Computed values

According to r2SCAN+U, Li5UO5 in C2/m has an electron effective mass m_e* along the b direction of 2.0 mₑ, an electron m* at 6° relative to the a axis of 14 mₑ and an electron effective mass m_e* at 6° from the (001) normal of 22 mₑ.
According to DFT (r2SCAN), Hf2 Pd4 Sb4 Zr1 in I-42m has an in-plane electron effective mass m*_ab of 1.0 mₑ and an effective electron mass in the c direction of 0.68 mₑ.
At the DFT (r2SCAN) level, K1 Na3 Pa2 S6 in C2/m shows an electron effective mass m_e* along the b direction of 4.6 mₑ and an effective electron mass in the c direction of 5.7 mₑ.
According to DFT (r2SCAN), SrPbZn2O2S2 in P3m1 has an in-plane electron effective mass m*_ab of 0.26 mₑ and an effective electron mass in the c direction of 0.64 mₑ.